Computed values

GAM predicts that a neutral missing Sb atom (site 1 of 2) in tetragonal ordered Ca4Sb2.5P0.5 (space group No. 82) (28-atom cell) has a mean density of states in a window of roughly ±0.4 eV centred on EF of 0.361 states/eV per atom.
AM05 predicts that O-site F in cubic Cu3 O4 Y1 (space group No. 223) (1 in 16) has a mean density of states in a window of roughly ±0.4 eV centred on EF of 0.394 states/eV per atom.
r²SCAN+rVV10 predicts that trigonal Bi1 Ge2 In1 Te5 (space group No. 156) has a mean density of states in a window of roughly ±0.4 eV centred on EF of 0.274 states/eV per atom.
r²SCAN+rVV10 predicts that N-site B (next to 6 Mo) in trigonal Cr1 Mo2 N4 Nb1 (space group No. 156) (1 in 16) has a mean density of states in a window of roughly ±0.4 eV centred on EF of 0.469 states/eV per atom.
r2SCAN meta-GGA gives Ca-site Y (site 2 of 2) in orthorhombic Ca1 Pd3 Si2 (space group No. 44) (1 in 6) a mean density of states in a window of roughly ±0.4 eV centred on EF of 0.369 states/eV per atom.
GAM predicts that Al-site Rh (site 2 of 2) in D022 NbAl3 (1 in 27) has a mean density of states in a window of roughly ±0.4 eV centred on EF of 0.352 states/eV per atom.
r2SCAN meta-GGA gives a neutral missing Ni atom (8-fold site) in monoclinic Ga2 Ni4 Sr1 Y2 (space group No. 12) (27-atom cell) a mean density of states in a window of roughly ±0.4 eV centred on EF of 0.657 states/eV per atom.
HISS gives a neutral missing O atom (site 1 of 4) in tetragonal Cu1 Mg7 O8 (space group No. 123) (64-atom cell) a mean density of states in a window of roughly ±0.4 eV centred on EF of 0.048 states/eV per atom.
DFT (PBEsol) predicts that Ag substituting for Mg in MgNiIn5 (space group P4/mmm) (1 in 4) has a mean density of states in a window of roughly ±0.4 eV centred on EF of 0.447 states/eV per atom.
HSE06 hybrid DFT gives a neutral missing Pd atom (next to 8 Au, 2 Mg and 2 Pd) in monoclinic Au5 Mg2 Pd5 (space group No. 12) (36-atom cell) a mean density of states in a window of roughly ±0.4 eV centred on EF of 0.264 states/eV per atom.
optB88-vdW+U predicts that P-site Cl in cubic Al1 Cr6 P1 (space group No. 200) (1 in 4) has a mean density of states in a window of roughly ±0.4 eV centred on EF of 0.751 states/eV per atom.
DFT (PBEsol) predicts that a neutral Ru-on-vanadium antisite defect in cubic Pd1 Ru1 V6 (space group No. 200) (32-atom cell) has a mean density of states in a window of roughly ±0.4 eV centred on EF of 0.980 states/eV per atom.
DFT (PBEsol) predicts that a neutral interstitial N atom in rhombohedral Cu5 Rh3 (space group No. 166) (32-atom cell) has a mean density of states in a window of roughly ±0.4 eV centred on EF of 0.788 states/eV per atom.
HSEsol gives Mo3Se3I (space group R-3) a mean density of states in a window of roughly ±0.4 eV centred on EF of 0.402 states/eV per atom.
DFT (PBEsol) gives P-site Te in monoclinic As1 Mo1 P1 (space group No. 12) (1 in 12) a mean density of states in a window of roughly ±0.4 eV centred on EF of 0.341 states/eV per atom.
mBEEF predicts that monoclinic Cr2 Nb2 Ti1 V2 (space group No. 12) has a mean density of states in a window of roughly ±0.4 eV centred on EF of 1.108 states/eV per atom.
SOGGA gives a neutral missing Bi atom (next to 3 Au and 3 Cu) in trigonal Au1 Bi2 Cu3 Sn2 (space group No. 156) (32-atom cell) a mean density of states in a window of roughly ±0.4 eV centred on EF of 0.410 states/eV per atom.
r2SCAN meta-GGA gives tetragonal Cr1 Ir6 Ru1 (space group No. 123) a mean density of states in a window of roughly ±0.4 eV centred on EF of 0.867 states/eV per atom, a DOS spin polarization near EF of 8.00 % and a maximum site-projected spin moment of 2.546 Bohr magnetons.
DFT-LDA predicts that orthorhombic B1 W3 (space group No. 63) has a mean density of states in a window of roughly ±0.4 eV centred on EF of 0.539 states/eV per atom.
HSE06 hybrid DFT gives Ga-site Cu in rhombohedral Al1 Ga2 La4 (space group No. 166) (1 in 8) a mean density of states in a window of roughly ±0.4 eV centred on EF of 0.744 states/eV per atom.
DFT (PBEsol) predicts that neutral interstitial Ge in monoclinic ordered Sn0.125Ge0.8125Si0.0625 (space group No. 8) (32-atom cell) (remark: doubtful: it relaxed to a cell whose proportions differ from the given one's by over 8%) has a mean density of states in a window of roughly ±0.4 eV centred on EF of 0.157 states/eV per atom.
HSE12 predicts that Ta3Mo5 (space group P4/mmm) has a mean density of states in a window of roughly ±0.4 eV centred on EF of 0.431 states/eV per atom.
r²SCAN-L predicts that hexagonal Bi2 Ga1 La1 (space group No. 191) has a mean density of states in a window of roughly ±0.4 eV centred on EF of 0.307 states/eV per atom.
HSE06 hybrid DFT gives a neutral missing Hf atom in orthorhombic Hf2 Ni4 Si4 Ti1 (space group No. 71) (33-atom cell) a mean density of states in a window of roughly ±0.4 eV centred on EF of 0.359 states/eV per atom.